{"compound": "bare W(110) versus amorphous Si3N4 with 4.3 NH2 and 4.3 NH per nm²", "system": "initial uptake of (cyclopentadienyl)tris(dimethylamido)hafnium with no inhibitor, precursor at 10 Pa", "method": "transition-state theory on r2SCAN+rVV10 (no better than guessing on published processes)", "remark": "this method missed its lab check on sticking probabilities; first steps on ideal surfaces, not a film's selectivity; one patch of a glass that a learned potential made; the slab has a lower form; this approach missed its lab check on selectivity; uptake on Si3N4 may be too low; uptake on W(110) may be too high", "orders of magnitude by which uptake on W(110) is faster than on Si3N4 at 150 °C": 2.6, "orders of magnitude by which uptake on W(110) is faster than on Si3N4 at 250 °C": 3.7, "orders of magnitude by which uptake on W(110) is faster than on Si3N4 at 350 °C": 4.4}